Calculated properties

The reaction Si-O + H2 → Si-H + H-O of one molecule with one Si-O bond in SiO$_{2}$ (amorphous) (in the final state of the reaction at Si in 4-fold O coordination, cleaving a typical 1.63 Å bond to O that linked 2 Si at an angle of 128°) was studied in r2SCAN+rVV10 (remark: a learned potential made the glass), where its separation between the Si under attack and the departing O equals 2.47 Å, its r(Si_attacked–H_mol) for the molecule's attacking atom equals 1.46 Å, its H···H distance (attacking atom of the molecule to transferred atom) equals 2.50 Å and its d(O_leaving–H_transferred) equals 0.97 Å.